r2SCAN shifted to the HSE06 gap predicts that AlCu2Ba2F11 in P32, no. 145 has an optical absorption edge at 1 μm⁻¹ (direct transitions only) of 5.73 eV, a calculated offset of the absorption onset above the band gap of 0.54 eV, an optical absorption edge at 10 μm⁻¹ (direct transitions only) of 7.98 eV, a direct absorption coefficient at 589 nm of 0.00 per μm and an ideal solar cell efficiency for a 0.5 μm thick absorber with direct absorption only of 0.0 %.

r2SCAN+rVV10 shifted to the HSE06 gap predicts that C12H34Gd2N2O26P4 in P-1, no. 2 has an optical absorption edge at 1 μm⁻¹ (direct transitions only) of 6.13 eV, a calculated offset of the absorption onset above the band gap of 0.57 eV, an optical absorption edge at 10 μm⁻¹ (direct transitions only) of 6.47 eV, a direct absorption coefficient at 589 nm of 0.00 per μm and an ideal solar cell efficiency for a 0.5 μm thick absorber with direct absorption only of 0.0 %.

r2SCAN shifted to the HSE06 gap predicts that CuAuF4 in P-1 has an optical absorption edge at 1 μm⁻¹ (direct transitions only) of 2.87 eV, a calculated offset of the absorption onset above the band gap of 0.21 eV, an optical absorption edge at 10 μm⁻¹ (direct transitions only) of 2.94 eV, a direct absorption coefficient at 589 nm of 0.00 per μm and an ideal solar cell efficiency for a 0.5 μm thick absorber with direct absorption only of 5.6 %.

r2SCAN+U shifted to the HSE06 gap gives FeCuAg2F7 in C2/c, no. 15 an optical absorption edge at 1 μm⁻¹ (direct transitions only) of 3.11 eV, a calculated offset of the absorption onset above the band gap of 0.02 eV, an optical absorption edge at 10 μm⁻¹ (direct transitions only) of 3.22 eV, a direct absorption coefficient at 589 nm of 0.00 per μm and an ideal solar cell efficiency for a 0.5 μm thick absorber with direct absorption only of 3.4 %.

r2SCAN+rVV10 shifted to the HSE06 gap gives C38H34Br2P2Pd in P-1, no. 2 an optical absorption edge at 1 μm⁻¹ (direct transitions only) of 3.65 eV, a calculated offset of the absorption onset above the band gap of 0.25 eV, an optical absorption edge at 10 μm⁻¹ (direct transitions only) of 3.68 eV, a direct absorption coefficient at 589 nm of 0.00 per μm and an ideal solar cell efficiency for a 0.5 μm thick absorber with direct absorption only of 0.9 %.

r2SCAN shifted to the HSE06 gap gives KBS2O8 in P4/ncc, no. 130 an optical absorption edge at 1 μm⁻¹ (direct transitions only) of 9.67 eV, a calculated offset of the absorption onset above the band gap of 1.13 eV, an optical absorption edge at 10 μm⁻¹ (direct transitions only) of 10.03 eV, a direct absorption coefficient at 589 nm of 0.00 per μm and an ideal solar cell efficiency for a 0.5 μm thick absorber with direct absorption only of 0.0 %.

r2SCAN+U shifted to the HSE06 gap predicts that KTl2Ni2F7 in I4/mmm has an optical absorption edge at 1 μm⁻¹ (direct transitions only) of 4.89 eV, a calculated offset of the absorption onset above the band gap of 0.00 eV, an optical absorption edge at 10 μm⁻¹ (direct transitions only) of 5.00 eV, a direct absorption coefficient at 589 nm of 0.00 per μm and an ideal solar cell efficiency for a 0.5 μm thick absorber with direct absorption only of 0.0 %.

r2SCAN shifted to the HSE06 gap predicts that RbSbSeO6 in P312, no. 149 has an optical absorption edge at 1 μm⁻¹ (direct transitions only) of 4.90 eV, a calculated offset of the absorption onset above the band gap of 0.53 eV, an optical absorption edge at 10 μm⁻¹ (direct transitions only) of 5.30 eV, a direct absorption coefficient at 589 nm of 0.00 per μm and an ideal solar cell efficiency for a 0.5 μm thick absorber with direct absorption only of 0.0 %.

r2SCAN+U+rVV10 shifted to the HSE06 gap gives CrGe2F6 in C2/c an optical absorption edge at 1 μm⁻¹ (direct transitions only) of 4.28 eV, a calculated offset of the absorption onset above the band gap of 0.08 eV, an optical absorption edge at 10 μm⁻¹ (direct transitions only) of 6.13 eV, a direct absorption coefficient at 589 nm of 0.00 per μm and an ideal solar cell efficiency for a 0.5 μm thick absorber with direct absorption only of 0.0 %.

r2SCAN+rVV10 shifted to the HSE06 gap predicts that Cs6H2BrF3 in C2/m has an optical absorption edge at 1 μm⁻¹ (direct transitions only) of 4.53 eV, a calculated offset of the absorption onset above the band gap of 0.18 eV, an optical absorption edge at 10 μm⁻¹ (direct transitions only) of 4.73 eV, a direct absorption coefficient at 589 nm of 0.00 per μm and an ideal solar cell efficiency for a 0.5 μm thick absorber with direct absorption only of 0.0 %.

r2SCAN shifted to the HSE06 gap gives K2GeO3 in Cmc21 an optical absorption edge at 1 μm⁻¹ (direct transitions only) of 5.33 eV, a calculated offset of the absorption onset above the band gap of 0.41 eV, an optical absorption edge at 10 μm⁻¹ (direct transitions only) of 6.04 eV, a direct absorption coefficient at 589 nm of 0.00 per μm and an ideal solar cell efficiency for a 0.5 μm thick absorber with direct absorption only of 0.0 %.

r2SCAN+U shifted to the HSE06 gap gives Al2FeF9 in P-3m1, no. 164 an optical absorption edge at 1 μm⁻¹ (direct transitions only) of 5.78 eV, a calculated offset of the absorption onset above the band gap of 0.10 eV, an optical absorption edge at 10 μm⁻¹ (direct transitions only) of 5.99 eV, a direct absorption coefficient at 589 nm of 0.00 per μm and an ideal solar cell efficiency for a 0.5 μm thick absorber with direct absorption only of 0.0 %.

r2SCAN+rVV10 shifted to the HSE06 gap gives C4H12CuN10O2 in P21/c, no. 14 an optical absorption edge at 1 μm⁻¹ (direct transitions only) of 4.25 eV, a calculated offset of the absorption onset above the band gap of 0.15 eV, an optical absorption edge at 10 μm⁻¹ (direct transitions only) of 6.18 eV, a direct absorption coefficient at 589 nm of 0.00 per μm and an ideal solar cell efficiency for a 0.5 μm thick absorber with direct absorption only of 0.0 %.

r2SCAN shifted to the HSE06 gap gives EuNaRb2F6 in I4/m, no. 87 an optical absorption edge at 1 μm⁻¹ (direct transitions only) of 7.30 eV, a calculated offset of the absorption onset above the band gap of 2.09 eV, an optical absorption edge at 10 μm⁻¹ (direct transitions only) of 8.63 eV, a direct absorption coefficient at 589 nm of 0.00 per μm and an ideal solar cell efficiency for a 0.5 μm thick absorber with direct absorption only of 0.0 %.

r2SCAN+rVV10 shifted to the HSE06 gap gives SBr4 in Ama2, no. 40 an optical absorption edge at 1 μm⁻¹ (direct transitions only) of 2.85 eV, a calculated offset of the absorption onset above the band gap of 0.21 eV, an optical absorption edge at 10 μm⁻¹ (direct transitions only) of 3.01 eV, a direct absorption coefficient at 589 nm of 0.00 per μm and an ideal solar cell efficiency for a 0.5 μm thick absorber with direct absorption only of 5.7 %.

r2SCAN shifted to the HSE06 gap predicts that monoclinic Ti2Pr2O7 (remark: 4f levels left out) has an optical absorption edge at 1 μm⁻¹ (direct transitions only) of 4.63 eV, a calculated offset of the absorption onset above the band gap of 0.12 eV, an optical absorption edge at 10 μm⁻¹ (direct transitions only) of 5.06 eV, a direct absorption coefficient at 589 nm of 0.00 per μm and an ideal solar cell efficiency for a 0.5 μm thick absorber with direct absorption only of 0.0 %.